Calculated properties

Crystal & Space group & Method & Net magnetic moment [μB per atom] \\
\hline
Zr2Ta3OsSi2 & P4/mmm & DFT (PBE) & 0.00 \\
Cs2RbSrBr5 & P21/m & r2SCAN meta-GGA & 0.00 \\